Formula; Space group; Case; Theory; Remark; Result
KMgPO4·H2O; Pmn21; -; r²SCAN; -; "optical permittivity ε_opt 2.43; frequency of the softest optical mode at the Brillouin-zone center 83 cm-1; highest zone-centre vibrational frequency including the LO shift 3602 cm-1; average polar-mode frequency ⟨ω⟩ 137 cm-1"
Zn4Ga2Te5; I41/amd; gap: HSE06, wavelength: 918, thickness: 500; r²SCAN+rVV10 with independent particles and HSE06's gap, where absorption reaches 1 per μm; 0.80 eV above the gap; optical absorption edge taken at α = 1 μm⁻¹ 1.43 eV